A neutral selenium monovacancy (VSe) (site 8 of 10) in Ta2Nb2MoSe10 [R3m, rhombohedral] (45-atom cell) was studied in r2SCAN+D3(BJ), where its average nearest-neighbor outward relaxation at the defect site equals 0.258 angstrom and its maximum displacement of a host atom from its unrelaxed position equals 0.620 angstrom.
Within DFT-PBEsol, a neutral chromium antisite on the titanium site (Cr_Ti) (site 2 of 2) in Ti4VCrN6 [C2/m, monoclinic] (24-atom cell, from the pure elements) (remark: doubtful) is found to have an E_f of 2.77 eV.
Within DFT-r2SCAN, FePt2Ni [I-4m2, tetragonal] is found to have a DOS within ~0.2 eV of EF of 0.770 states/eV per atom, an average Fermi velocity of 3.183 10⁵ m/s, a spin polarisation of the electronic states near the Fermi level of -56.87 % and a maximum site-projected spin moment of 3.394 Bohr magnetons.
Hf substituting for Sc in ScTiMn4 [F-43m] (1 in 4) was studied in WC, where its DOS within ~0.4 eV of EF equals 1.174 states/eV per atom, its spin polarisation of the electronic states near the Fermi level equals 31.55 %, its total spin moment ms of the cell equals 9.203 Bohr magnetons and its maximum site-projected spin moment equals 0.738 Bohr magnetons.
ZrVSb [I4/mmm, tetragonal] was studied in r2SCAN-L, where its DOS within ~0.2 eV of EF equals 0.612 states/eV per atom.
Neutral interstitial cobalt (Co_i) in Cs2CoS2F [P-3m1, trigonal] (24-atom cell) was studied in DFT-r2SCAN (remark: doubtful: the moment doesn't fit the electron count, so bands are partly filled on this k-mesh), where its total spin moment ms of the cell equals 2.125 Bohr magnetons and its maximum site-projected spin moment equals 1.693 Bohr magnetons.
A (001)-oriented surface of zinc tungstate (ZnWO4) [P21/c, monoclinic] (10.3 Å film) was studied in DFT-HSE06, where its CBM depth below vacuum equals 4.45 eV.
An antimony-on-sulfur substitution (SbS) (site 3 of 3) in a sheet of Pt2S3Se (1 in 18) was studied in DFT-HSE06 (remark: doubtful: it includes the strain energy of another functional's geometry), where its substitution energy equals 1.41 eV.